First-principles data

K₂CaBr₄(100) surface (space group #12) (d_slab = 12.2 Å) was studied in r2SCAN+D3(BJ)-ATM, where its CBM depth below vacuum equals 1.35 eV.

A P atom occupying a S lattice site (P_S) (3-fold site) in a sheet of Pd₃V₂S₈ (P doping level: 3.12%) was studied in HSE06 hybrid DFT (remark: doubtful), where its CBM depth below vacuum equals 5.37 eV.

CsGeBiBr₆(11-20) surface (space group #149) (d_slab = 3.6 Å) was studied in WC, where its CBM depth below vacuum equals 3.45 eV.

Within r2SCAN+rVV10, PbZrO₃(001) surface (space group #14) (d_slab = 11.3 Å) is found to have a CBM depth below vacuum of 2.41 eV.

Within revTPSS, the (100) surface of MgPb4S4Se (space group Imm2) (8.1 Å film) is found to have a CBM depth below vacuum of 3.03 eV.

Within DFT (PBEsol), the (110) surface of Ca2Hf3O8 (space group C2/m) (10.9 Å film) is found to have a CBM depth below vacuum of 2.25 eV.

LiN₃(11-20) surface (space group #166) (d_slab = 6.5 Å) was studied in WC, where its CBM depth below vacuum equals 2.26 eV.

Within HSE03, the (11-20) surface of In2O3 (space group R-3) (11.1 Å film) is found to have a CBM depth below vacuum of 5.38 eV. Experiment gives In2O3 (Ia-3) an electron affinity of 4.5 eV.

Within HSE06 hybrid DFT, Cs₅F₄Cl(100) surface (space group #12) (d_slab = 12.5 Å) is found to have a CBM depth below vacuum of 0.53 eV.

Within HSEsol, an atomically thin sheet of ZrSHBr (space group #160) (layer number N = 1) (remark: doubtful) is found to have a CBM depth below vacuum of 4.37 eV.

Cs₂TiF₄Cl₂(010) surface (space group #12) (d_slab = 3.4 Å) was studied in r2SCAN meta-GGA, where its CBM depth below vacuum equals 3.41 eV.

An atomically thin sheet of In₈Te₂Se₃S₃ was studied in HSE06 hybrid DFT (remark: doubtful), where its CBM depth below vacuum equals 4.02 eV.

Within r2SCAN meta-GGA, Ag₂In₂GeO₆(010) surface (space group #12) (d_slab = 9.5 Å) is found to have a CBM depth below vacuum of 3.99 eV.

Within HSE12, stannite-type Cu₂HgSiTe₄(100) surface (d_slab = 12.2 Å) is found to have a CBM depth below vacuum of 4.62 eV.

Within HSE12s, the (110) surface of HC2N3 (space group Cmc21) (7.7 Å film) is found to have a CBM depth below vacuum of 2.97 eV.

ZnWO₄(010) surface (space group #14) (d_slab = 9.3 Å) was studied in DFT (PBEsol), where its CBM depth below vacuum equals 4.74 eV.